Simulation summary

Within BLYP, beta-HgS (F-43m) (+1% uniaxial strain along [001]) is found to have a lowest optical-branch frequency at the BZ center (negative for an imaginary mode) of 132.6 cm⁻¹.
BaSnF6 (Fm-3m) (-1.6% biaxial strain in the (001) plane) was studied in r²SCAN, where its lowest optical-branch frequency at the BZ center (negative for an imaginary mode) equals -59.32 cm⁻¹, its mean high-frequency relative permittivity equals 1.808, its n_avg (long-wavelength limit, mean over directions) equals 1.345 and its birefringence Δn (ne − no) equals -0.003.
ZrNbMo4 (P-3m1) was studied in HSE, where its lowest optical-branch frequency at the BZ center (negative for an imaginary mode) equals 157.8 cm⁻¹.
C2N2 (Pbca) was studied in rVV10, where its lowest optical-branch frequency at the BZ center (negative for an imaginary mode) equals 45.25 cm⁻¹.
SrGa2O4 (Fd-3m) was studied in MACE-MPA-0 (machine-learned potential), where its lowest optical-branch frequency at the BZ center (negative for an imaginary mode) equals 78.76 cm⁻¹.
Within r²SCAN, Rb2ZnGeTe4 (I-42m) is found to have a lowest optical-branch frequency at the BZ center (negative for an imaginary mode) of 45.91 cm⁻¹.
Ta2O5 (Cmmm) was studied in optPBE-vdW, where its lowest optical-branch frequency at the BZ center (negative for an imaginary mode) equals -25.72 cm⁻¹.
graphite (C) (P63/mmc) (+2.4% shear strain between [11-20] and [0001]) was studied in BEEF-vdW (remark: doubtful: it relaxed to a cell whose proportions differ from the given one's by over 8%), where its lowest optical-branch frequency at the BZ center (negative for an imaginary mode) equals 26.82 cm⁻¹.
ZnSeF (C2) (+0.8% biaxial strain parallel to (001)) was studied in MACE-MPA-0+D3(BJ) (machine-learned potential), where its lowest optical-branch frequency at the BZ center (negative for an imaginary mode) equals 77.52 cm⁻¹.
KRhS2 (P-3m1) was studied in GGA-PBEsol, where its lowest optical-branch frequency at the BZ center (negative for an imaginary mode) equals 102.5 cm⁻¹.
Within GGA-PBEsol, W2TiB2 (P4/mbm) is found to have a lowest optical-branch frequency at the BZ center (negative for an imaginary mode) of 143.6 cm⁻¹, a ρph(300 K) in the ab plane of 15.49 uOhm cm, a ρph(300 K) along c of 10.96 uOhm cm, a λ of 0.173 and an electron mean free path λ (300 K) of 15.99 nm.
Within GGA-PBEsol, InAl3As2Sb2 (R3m) (+3% equibiaxial strain in (0001), other strain components zero) is found to have a lowest optical-branch frequency at the BZ center (negative for an imaginary mode) of 40.09 cm⁻¹.
LiGeNO (R3m) was studied in PET-OMat-S (machine-learned potential), where its lowest optical-branch frequency at the BZ center (negative for an imaginary mode) equals 190.3 cm⁻¹, its directionally averaged lattice thermal conductivity κL at room temperature equals 56.62 W/(m·K), its κL perpendicular to c at room temperature equals 75.97 W/(m·K), its c-axis lattice thermal conductivity at room temperature equals 17.93 W/(m·K) and its average lattice thermal conductivity of the isotopically pure crystal at room temperature equals 64.45 W/(m·K).
Within HSE03, Hf2S (P63/mmc) is found to have a lowest optical-branch frequency at the BZ center (negative for an imaginary mode) of 80.36 cm⁻¹.
Within PET-OMat-S (machine-learned potential), HfZrC (Pmn21) is found to have a lowest optical-branch frequency at the BZ center (negative for an imaginary mode) of 51.44 cm⁻¹.
SrAgSi3 (I4mm) (+2.4% equibiaxial strain in (110), other strain components zero) was studied in PET-MAD-S 1.6 (machine-learned potential), where its lowest optical-branch frequency at the BZ center (negative for an imaginary mode) equals 82.10 cm⁻¹.
Al2C3 (C2/m) was studied in GGA-PBEsol (remark: doubtful: it relaxed to a cell whose proportions differ from the given one's by over 8%), where its lowest optical-branch frequency at the BZ center (negative for an imaginary mode) equals -330.6 cm⁻¹.
Within GGA-PBEsol, Ti3Ge (Cmcm) is found to have a lowest optical-branch frequency at the BZ center (negative for an imaginary mode) of 133.3 cm⁻¹, a λ of 0.413 and an electron mean free path λ (300 K) of 3.045 nm.
Zr2TiNb6 (Fmmm) (at 9 GPa) was studied in r²SCAN, where its lowest optical-branch frequency at the BZ center (negative for an imaginary mode) equals 96.37 cm⁻¹.
RhAl3S6 (R-3) (uniaxial strain ε = +1.6% along [0001]) was studied in GGA-PBEsol, where its lowest optical-branch frequency at the BZ center (negative for an imaginary mode) equals 143.6 cm⁻¹.
Within r2SCAN+D3(BJ), SrN3Br (P21/m) is found to have a lowest optical-branch frequency at the BZ center (negative for an imaginary mode) of 78.89 cm⁻¹, a mean high-frequency relative permittivity of 3.261 and a n_avg (long-wavelength limit, mean over directions) of 1.806.
Sn3GeS2Se6 (P3m1) (+2.4% uniaxial strain along [1-100]) was studied in rVV10, where its lowest optical-branch frequency at the BZ center (negative for an imaginary mode) equals 16.16 cm⁻¹.
Within GGA-PBEsol, CoNiCuSn2 (P3m1) (+1% biaxial strain parallel to (11-20)) is found to have a lowest optical-branch frequency at the BZ center (negative for an imaginary mode) of 104.2 cm⁻¹.
Ti6N (Cmmm) was studied in HSE, where its lowest optical-branch frequency at the BZ center (negative for an imaginary mode) equals 108.8 cm⁻¹.
Within GGA-PBEsol, CoAlSi (F-43m) is found to have a lowest optical-branch frequency at the BZ center (negative for an imaginary mode) of 294.4 cm⁻¹, a λ of 0.629 and an electron mean free path λ (300 K) of 5.188 nm.
Within r²SCAN, LuHfTaO6 (P42nm) is found to have a lowest optical-branch frequency at the BZ center (negative for an imaginary mode) of 66.90 cm⁻¹, a mean high-frequency relative permittivity of 4.497, a n_avg (long-wavelength limit, mean over directions) of 2.120 and a birefringence Δn (ne − no) of 0.102.
ScCo4Zn (F-43m) (uniaxial strain ε = +3% along [111]) was studied in r²SCAN, where its lowest optical-branch frequency at the BZ center (negative for an imaginary mode) equals 119.8 cm⁻¹.
Rb3BAs2 (C2/c) was studied in PBEsol0, where its lowest optical-branch frequency at the BZ center (negative for an imaginary mode) equals 43.92 cm⁻¹.
Within MACE-MPA-0 (machine-learned potential), pyrochlore Lu2V2O7 (at 12 GPa) is found to have a lowest optical-branch frequency at the BZ center (negative for an imaginary mode) of 72.97 cm⁻¹.
Ti3InN (Pm-3m) (+4.5% uniaxial strain along [001], other dimensions held) was studied in LDA, where its lowest optical-branch frequency at the BZ center (negative for an imaginary mode) equals 161.4 cm⁻¹.
Within GGA-PBEsol, antifluorite Rb2O (Fm-3m) is found to have a lowest optical-branch frequency at the BZ center (negative for an imaginary mode) of 106.7 cm⁻¹.
Within r²SCAN, Sr3CuAg2As3 (R32) (at 4 GPa) is found to have a lowest optical-branch frequency at the BZ center (negative for an imaginary mode) of 70.96 cm⁻¹.